DFT results

Q: What does r²SCAN give for a statistically disordered mixed crystal of SnxGe1−xO2 (x = 0.881) (P42/mnm)?
A: The cell volume per atom is 11.7 Å³/atom.

Task: estimate the r²SCAN result for the (110) face of fcc cesium (outermost layer half a plane of Cs, subsurface Cs).
Answer: Δz of surface Cs (positive away from the slab center) -0.20 Å

Q: What does HSE06 give for O vacancy in forsterite (Mg2SiO4) (Pnma) (site 8d at 0.16 0.53 0.28) (remark: further charges may be stable)?
A: The charge-state transition level (2+/0) referenced to the VBM is 3.32 eV and the charge-state transition level (2+/0) under the CBM is 3.38 eV.

Task: estimate the r2SCAN+rVV10 result for a statistically disordered mixed crystal of Zr(Te1−xSex)2 (x = 0.7595) (P-3m1).
Answer: E_form -1.44 eV per atom